{"formula": "(100) IrB surface", "sg": "P4/nmm", "case": "8.5 Å thick film", "xc": "MACE-MPA-0 (machine-learned potential)", "surface energy [J/m^2]": 2.2}
{"formula": "KAuCl2", "sg": "P63/mmc", "xc": "PBEsol", "formation enthalpy [eV atom⁻¹]": -1.1}
{"formula": "L12 FePd3", "case": "Sc replacing Fe (Sc_Fe), 1 in every 8 substituted", "xc": "PBEsol", "a [Å]": 3.842, "average nearest-neighbor distance at the 12-coordinate dopant site [Å]": 2.756, "relative change in mean atomic volume [%]": 1.232}
{"formula": "(101) ScSnTe surface", "sg": "P4/nmm", "case": "11.1 Å thick film", "xc": "HSE06", "remark": "doubtful", "DOS within ~0.2 eV of EF [states/eV per atom]": 0.149}
{"formula": "(11-20) ScAgTe2 surface", "sg": "R3m", "case": "4.2 Å thick film", "xc": "r2SCAN", "surface energy [J/m^2]": 0.3}
{"formula": "(110) BeZnS2 surface", "sg": "I-42d", "case": "3.6 Å thick film", "xc": "MS0", "theoretical minimum direct band gap [eV]": 4.377}
{"formula": "NbW2ReSe8", "sg": "Imm2", "case": "neutral F in an interstitial position (F_i), relative to the pure elements, supercell of 24 atoms", "xc": "r2SCAN+rVV10", "defect formation enthalpy ΔHf [eV]": -0.2}
{"formula": "MoN", "sg": "Cmcm", "xc": "HSE06", "DOS within ~0.4 eV of EF [states/eV per atom]": 0.295}
{"formula": "(110) LaInPo2 surface", "sg": "Amm2", "case": "9.7 Å thick film", "xc": "PBEsol", "surface energy [J/m^2]": 0.5}
{"formula": "(010) ZrTi4Ir surface", "sg": "C2/m", "case": "4.5 Å thick film", "xc": "SG4", "DOS within ~0.2 eV of EF [states/eV per atom]": 1.517}
{"formula": "Zr2Ni2GaSb", "sg": "Fdd2", "xc": "r2SCAN+SOC", "theoretical largest energy gap near the Fermi level [eV]": 0.707, "theoretical energy gap between occupied and unoccupied states [eV]": 0.707}
{"formula": "(010) Y3Ru2Ge4 surface", "sg": "C2/m", "case": "4.3 Å thick film", "xc": "HSE06", "WF [eV]": 4.0}
{"formula": "Pt2Ni3", "sg": "I4/mmm", "case": "Ga replacing Pt (Ga_Pt), 1 in every 10 substituted", "xc": "PET-OMat-S (machine-learned potential)", "substitution energy E_sub [eV]": -1.2}
{"formula": "Ga3AlN4", "sg": "R3m", "case": "As replacing N (As_N) (site 4 of 4), 1 in every 16 substituted", "xc": "HSE06", "theoretical largest energy gap near the Fermi level [eV]": 1.857, "theoretical energy gap between occupied and unoccupied states [eV]": 1.857, "experiment": "Al0.25Ga0.75N (alloy): optical gap 4.2 eV (film, nanostructure, 10 K, approximate absorption edge, waveguide layer in GaN quantum dot heterostructure, photoluminescence excitation)"}
{"formula": "NbMoS3Se", "sg": "Cm", "xc": "TM", "DOS within ~0.4 eV of EF [states/eV per atom]": 0.409, "largest atomic spin magnetic moment [μ_B]": 0.000}
{"formula": "Mo6IrCu", "sg": "Pm-3", "case": "Li replacing Cu (Li_Cu), 1 in every 4 substituted", "xc": "SevenNet-0 (machine-learned potential)", "substitution energy E_sub [eV]": 0.1}
{"formula": "MgZn2S2Se", "sg": "P3m1", "case": "Te replacing S (Te_S) (site 4 of 4), 1 in every 16 substituted", "xc": "r2SCAN", "a [Å]": 3.955, "length of lattice vector c [Å]": 19.50, "average nearest-neighbor distance at the 4-coordinate dopant site [Å]": 2.576, "relative change in mean atomic volume [%]": 1.680}
{"formula": "La3ZnAl3Si2", "sg": "P-62m", "case": "(10-10) surface, 12.5 Å film", "xc": "SevenNet-l3i5 (machine-learned potential)", "surface energy [J/m^2]": 0.9}
{"formula": "inverse Heusler Mn2CoSb", "xc": "PET-OMat-S (machine-learned potential)", "cell volume per atom [Å³ per atom]": 13}
{"formula": "GdAlO3", "sg": "R-3c", "case": "neutral Gd antisite on the Al site (Gd_Al), 40-atom simulation cell", "xc": "BEEF-vdW", "cell spin magnetic moment [μ_B]": 63, "largest atomic spin magnetic moment [μ_B]": 6.760}
{"formula": "SrPtNiGa2", "sg": "P4/nmm", "case": "neutral interstitial Sr (Sr_i), 30-atom simulation cell", "xc": "r2SCAN", "DOS within ~0.4 eV of EF [states/eV per atom]": 0.502}
{"formula": "Sc2IrInO8", "sg": "Cmmm", "xc": "LDA", "DOS within ~0.4 eV of EF [states/eV per atom]": 0.411}
{"formula": "Sc3C2", "sg": "P-3m1", "xc": "r2SCAN", "DOS within ~0.4 eV of EF [states/eV per atom]": 0.347}
{"formula": "SrLaIn", "sg": "P63/mmc", "case": "neutral In antisite on the Sr site (In_Sr), relative to the pure elements, supercell of 36 atoms", "xc": "N12", "remark": "doubtful: it includes the strain energy of another functional's geometry", "defect formation enthalpy ΔHf [eV]": -0.2}